Simulation summary

Zn3Al2Si3N8 (space group Pm) was studied in r2SCAN, where its mean density of states in a window of roughly ±0.4 eV centred on EF equals 0.106 states/eV per atom. Within mBEEF, InAl2NAs2 (space group P1) is found to have a mean density of states in a window of roughly ±0.4 eV centred on EF of 0.057 states/eV per atom. Within revTPSS, HfNbSe3Te (space group Pm) is found to have a mean density of states in a window of roughly ±0.4 eV centred on EF of 0.490 states/eV per atom. Within HSEsol, MnRh2Ga (space group Fm-3m) is found to have a mean density of states in a window of roughly ±0.4 eV centred on EF of 0.320 states/eV per atom, a spin polarisation in the vicinity of the Fermi level of 21.65 % and a largest atomic spin magnetic moment of 4.151 Bohr magnetons.